Calculated properties

| Compound | Space group | Case | experiment | Theory | ρ [g/cc] | Cohesive energy of the solid [eV/atom] | Density of states at the Fermi level [per eV per atom] |
|---|---|---|---|---|---|---|---|
| fcc Y | Fm-3m | no spin | Y (P63/mmc): density 4.47 g/cm³, cohesive energy 421.3 kJ/mol (atomisation enthalpy at 298 K) | DFT (r2SCAN) | 4.44 | 4.05 | 1.676 |